Task: estimate the a mean-field microkinetic model on rev-vdW-DF2 (worse than guessing on published processes) result for thermal ALD of Mo on Mo(321) from Mo(CO)6, then O3 (doses: 10 Pa for 2 s then 100 Pa for 10 s, with 5 s purges) (remark: this model missed its lab check; every site acts as a step edge in the model; the model has no sink for the precursor's carbon, so any that stays limits growth; saturation is unsure, as dense layers rebuild the surface; by-products leave only because the model's crowding weakens their binding; unlimited, CVD-like growth from an endless supply of gas, with solid MoO2 favoured).
Answer: net Mo GPC at 200 °C 420 atoms/nm²